LDA gives ZrTaAlC in P-3m1 (remark: doubtful: it includes the strain energy of another functional's geometry) a ΔE relative to P63mc of 39.21 meV/atom.
OFR2 gives PdBaO3 in #12 a ΔE relative to P63mc of -0.62 meV/atom.
LDA gives SiC in #136 a ΔE relative to P63mc of 93.69 meV/atom.
LDA predicts that ZnCdS2 in #156 (remark: doubtful: it includes the strain energy of another functional's geometry) has a ΔE relative to P63mc of 1.82 meV/atom.
HSE06 gives AuCaAs in #189 (remark: doubtful: it includes the strain energy of another functional's geometry) a ΔE relative to P63mc of 57.06 meV/atom.
r2SCAN predicts that CaSrNCl in #166 has a ΔE relative to P63mc of -4.76 meV/atom.
LDA gives AlTaTiC in #187 (remark: doubtful: it includes the strain energy of another functional's geometry) a ΔE relative to P63mc of 0.83 meV/atom.